Computed values

reaction Rh(C2H4)2(acac)* + O* → Rh(C2H4)2* + CH3C(O)2CHC(CH3)O* on Rh(111) precovered with 7.6 O per nm², 1.57 nm² cell, acac: acetylacetonate; harmonic transition-state theory on rev-vdW-DF2 (remark: this method missed its lab check on clean surfaces' barriers; the layer has a lower arrangement that the search missed; the barrier may be too high, as the path starts above the reactants' lowest state; the layer rearranges into a higher form than its reference, and a lower one may exist; the search may have missed a lower arrangement of the layer; the barrier may be too low, as DFT didn't follow the whole path; DFT didn't follow the whole path; may be too fast, as any rise to the separated fragments isn't counted); log10 of the site-normalized forward rate constant in s⁻¹ at unit coverages, 200 °C -6.8; log10 of the site-normalized forward rate constant in s⁻¹ at unit coverages, 300 °C -3.5; log10 of the site-normalized forward rate constant in s⁻¹ at unit coverages, 400 °C -1.3
the reaction SiH(CH3)3* → Si(CH3)3* + H* on Ru(0001) precovered with 3.1 Me-amd per nm², 1.59 nm² cell, Me-amd: N,N'-dimethylacetamidinate; harmonic transition-state theory on RPBE//rev-vdW-DF2 (remark: the barrier may be too high, as the path starts above the reactants' lowest state; may be too fast, as any rise to the separated fragments isn't counted; the reactant is unbound in this method, so this means little); base-10 logarithm of the forward reaction rate constant in s⁻¹ at 200 °C -21.0; base-10 logarithm of the forward reaction rate constant in s⁻¹ at 300 °C -15.6; base-10 logarithm of the forward reaction rate constant in s⁻¹ at 400 °C -11.9